DFT results

Compound  Space group  Method  Lowest zone-centre optic mode frequency (negative when imaginary) [cm⁻¹]
trigonal Pb2SnSSe2  #164  DFT-PBEsol  42.98
hexagonal LaY2In6  #191  PET-OMAD-S (machine-learned potential)  39.42
triclinic Ag8Cu  #2  PET-MAD-S 1.6 (machine-learned potential)  71.62
MgAg3Ga3  R-3  DFT-PBEsol  32.29
tetragonal MgMnCu2S4  #121  PET-OMat-S (machine-learned potential)  72.69
tetragonal YZrGe  #139  DFT-PBEsol  97.82
tetragonal LaRhNiSi2  #129  MACE-MPA-0 (machine-learned potential)  79.23
rhombohedral BiSbSeTe2  #166  rVV10  17.84
Y6CSe5  C2/m  PET-OMat-S (machine-learned potential)  84.71
tetragonal Hf3Zr2CN4  #107  PET-OMat-S (machine-learned potential)  89.82
Ba2AgSi  R3m  MACE-MPA-0 (machine-learned potential)  60.94
trigonal ordered W0.5Mo0.5SiC2  #156  DFT-PBEsol  65.94
hexagonal ScAuIn  #187  DFT-PBEsol  58.08
Ti5AuIn4  P4/mmm  DFT-PBEsol  47.83
tetragonal TiNb2Si2  #127  DFT-PBEsol  136.8
rhombohedral ordered Mg0.2Cd0.8S0.6Se0.4  #160  PET-MAD-S 1.6 (machine-learned potential)  26.95
Hf2ZrTiN4  P3m1  PET-OMAD-S (machine-learned potential)  94.59
orthorhombic RbAu2AsS4  #23  GAM  30.48
tetragonal Rb2PdBr4Cl2  #139  PET-OMAD-S (machine-learned potential)  22.10
tetragonal MoPt5Cu4  #123  EAM (force field)  36.20
orthorhombic MgCdZnTe3  #44  DFT-PBEsol  36.20
rhombohedral Ir2CoPt  #160  DFT-PBEsol  69.00
tetragonal Ag7Cu3  #123  MACE-MPA-0 (machine-learned potential)  36.27
GdCuGe  P63/mmc  DFT-PBEsol  -48.67